DFT results

When Hg incorporated on the Al sublattice (Hg_Al) in AlN (charge 0, spin 1/2, about C3v symmetry, nucleus: Hg with 4 N at 2.16 to 2.27 Å, part of the defect, 2.27 Å from the atom with the most spin) is calculated with HSE (remark: the isotropic part lacks core polarization), the isotropic ¹⁹⁹Hg hyperfine coupling a is -1320 MHz and the axial ¹⁹⁹Hg hyperfine coupling b (A∥ = a + 2b) is 132 MHz.

We ran HSE on Hg on In's site in bixbyite In2O3 (Ia-3) (charge 0, spin 1/2, on the In site with 6 O at a mean 2.19 Å, about C2 symmetry, nucleus: Hg with 4 O at 2.13 to 2.25 Å, part of the defect, 2.13 Å from the atom with the most spin) (remark: the isotropic part lacks core polarization) and found that its isotropic ¹⁹⁹Hg hyperfine coupling a is -2529 MHz and its axial ¹⁹⁹Hg hyperfine coupling b (A∥ = a + 2b) is -131 MHz.

When Hg on C's site in C (Fd-3m) (charge 0, spin 1, about C2v symmetry, nucleus: Hg with 4 C at 1.91 to 1.96 Å, part of the defect, 1.96 Å from the atom with the most spin) is calculated with HSE (remark: the isotropic part lacks core polarization), the isotropic ¹⁹⁹Hg hyperfine coupling a is -965 MHz and the axial ¹⁹⁹Hg hyperfine coupling b (A∥ = a + 2b) is -168 MHz.